DFT results

| Formula | Symmetry | Theory | Result |
|---|---|---|---|
| Nb2S2ICl | Imm2 | r2SCAN with spin–orbit coupling | valence spin splitting 0.00 meV; conduction spin splitting 10 meV; conduction spin splitting coefficient α 0.07 eV Å |
| C18H22Br4Hg2S2 | P-1 | r2SCAN with spin–orbit coupling | valence spin splitting 0.00 meV; valence spin splitting coefficient α 0.00 eV Å; conduction spin splitting 0.00 meV; conduction spin splitting coefficient α 0.00 eV Å |
| PaPtNaSe3 | Cmcm | r2SCAN with spin–orbit coupling | valence spin splitting 0.00 meV; valence spin splitting coefficient α 0.00 eV Å; conduction spin splitting 0.00 meV; conduction spin splitting coefficient α 0.00 eV Å |
| KSr(NH2)3 | P21/c | r2SCAN with spin–orbit coupling | valence spin splitting 0.00 meV; valence spin splitting coefficient α 0.00 eV Å; conduction spin splitting 0.00 meV; conduction spin splitting coefficient α 0.00 eV Å |
| C8H18ClLiN2O4 | Fdd2 | r2SCAN with spin–orbit coupling | valence spin splitting 7 meV; conduction spin splitting 0.00 meV |
| In5Y3O12 | Ia-3d | r2SCAN with spin–orbit coupling | valence spin splitting 0.00 meV; valence spin splitting coefficient α 0.00 eV Å; conduction spin splitting 0.00 meV; conduction spin splitting coefficient α 0.00 eV Å |
| CuBaBr3 | P2_1/c | r2SCAN with spin–orbit coupling | valence spin splitting 0.00 meV; valence spin splitting coefficient α 0.00 eV Å; conduction spin splitting 0.00 meV; conduction spin splitting coefficient α 0.00 eV Å |
| Sn2RbCs2Br7 | I4/mmm | r2SCAN with spin–orbit coupling | valence spin splitting 0.00 meV; valence spin splitting coefficient α 0.00 eV Å; conduction spin splitting 0.00 meV; conduction spin splitting coefficient α 0.00 eV Å |